DFT results

VCu3Se2S2 in Cmm2 / AM05 / enthalpy of mixing ΔH_mix from the P-43m end members Cu3VSe4 and Cu3VS4: -2.456 meV atom⁻¹